Calculated properties

[r2SCAN] PdY2Si2 in C2/m: elastic constant (C46) = 7.5 GPa
[r2SCAN] AlAu4Ba2Ge3 in P-4m2: reflectance (450 nm) = 49 %, reflectance (550 nm) = 50 %, reflectance (633 nm) = 51 %, reflectance (650 nm) = 51 %